Calculated properties

According to DFT-LDA, Bi4CuPd3Sr2 [P-4m2] (remark: doubtful: it includes the strain energy of another functional's geometry) has a ΔEf of -0.49 eV per atom. At the GGA-PBEsol level, CoAgAu5 [R3m] shows a ΔEf of 0.09 eV per atom. At the PET-MAD-S 1.6 (machine-learned potential) level, PbTiScN [P-3m1] shows a ΔEf of -1.19 eV per atom. According to r2SCAN+rVV10, C8H7SbTe2 [P21] (remark: doubtful: it includes the strain energy of another functional's geometry) has a ΔEf of 0.26 eV per atom. At the rVV10 level, WVS3Se [P3m1] shows a ΔEf of -0.83 eV per atom. According to r²SCAN, ordered TiSnS2.5Se1.5 [P3m1] (remark: doubtful: it includes the strain energy of another functional's geometry) has a ΔEf of -0.92 eV per atom. At the PET-MAD-S 1.6 (machine-learned potential) level, Au4NbMg3 [P4/mmm] shows a ΔEf of -0.44 eV per atom. At the GGA-PBEsol level, WTi3CN2 [Imm2] shows a ΔEf of -1.22 eV per atom.